Q: What does r2SCAN-D4//ωB97X-D3(BJ) give for the gas-phase dissociative electron attachment e⁻ + triaz → CH3CHNNNCH(CH3)2⁻ + CH3 (parent molecule: the neutral radical of the 1,3-diisopropyltriazenido ligand) (remark: not checked against measurements)?
A: The 0 K thermochemical threshold energy is 0.91 eV.

Q: What does DFT-PBEsol give for layered hexagonal phase of AlN with a gallium cation fraction of 66.7%, constrained to stay flat (σ = 0, single SQS configuration, Ga32Al16N48)?
A: The cell length a is 3.304 Å and the cell parameter c is 4.532 Å.